| compound | case | method | remark | initial-state chemical shift of the Zn 1s binding energy from its mean in the defect-free film [eV] | defect-induced initial-state shift in the Zn 1s binding energy of the same atom [eV] |
|---|---|---|---|---|---|
| amorphous InGaZnO4 quenched at 270 K/ps | Zn atom (bonded to 4 O; 3.95 Å from the defect) at an O vacancy holding one H (charge -1; as H on metal; the missing O was bonded to 2 In and 2 Ga; nearest metals Ga at 2.1 Å, In at 2.4 Å, Ga at 2.4 Å, In at 2.8 Å and In at 3.2 Å) | DFT-r2SCAN | not checked against measurements; a learned potential made the glass; it may ionize in a larger cell; metals trap two of the electrons, and in HSE06 such forms are almost never as stable as charge +1; includes a lasting rearrangement of the glass; without the cell's charged background, about 0.2 eV higher per unit of positive charge; with the core hole its sign may differ | 0.27 | -0.33 |